[PBEsol] VCr2Co6Al3 (Immm): total magnetic moment per atom = 0.67 μB per atom
[HSE06] Ti2CoH2 (I4/mmm, No. 139): total magnetic moment per atom = 0.21 μB per atom